Q: What does r2SCAN give for Co2PtGe4As2 (P21/c)?
A: The bulk modulus is 129 GPa.

Task: estimate the r²SCAN+U result for Ni2Mo3O12 (Pbcn).
Answer: bulk modulus 40 GPa

Q: What does r²SCAN+U give for AlCrMoO6 (P42nm)?
A: The bulk modulus is 229 GPa.

Q: What does r2SCAN give for Bi2Cd3I12 (P-31m)?
A: The bulk modulus is 10 GPa.

Q: What does r2SCAN give for CaLa3Hf2Ru2O12 (P1)?
A: The bulk modulus is 181 GPa.

Q: What does r2SCAN give for Sr6Ni3O11 (Immm)?
A: The bulk modulus is 120 GPa.

Task: estimate the r2SCAN result for CeB2 (P6/mmm).
Answer: bulk modulus 153 GPa

Task: estimate the r²SCAN+U result for AgV2O6 (Pbcn).
Answer: bulk modulus 125 GPa

Q: What does r²SCAN+U+rVV10 give for LiCuO2 (P-1)?
A: The bulk modulus is 71 GPa.

Q: What does r2SCAN give for V4Si2C (Pbam)?
A: The bulk modulus is 207 GPa.

Task: estimate the r2SCAN result for YWC2 (Pnma).
Answer: bulk modulus 215 GPa

Task: estimate the r²SCAN+rVV10 result for Zn2InGaAs2Te2 (Pm).
Answer: bulk modulus 58 GPa

Task: estimate the r2SCAN result for Ni5CuP4 (I-4m2).
Answer: bulk modulus 155 GPa

Q: What does r²SCAN+rVV10 give for Ti2Nb4Cd4Al2C3 (P-3m1)?
A: The bulk modulus is 133 GPa.

Q: What does r²SCAN+rVV10 give for Sr3BiI3 (Pm-3m)?
A: The bulk modulus is 26 GPa.

Task: estimate the r2SCAN result for Mg2Zr6N9 (C2/m).
Answer: bulk modulus 203 GPa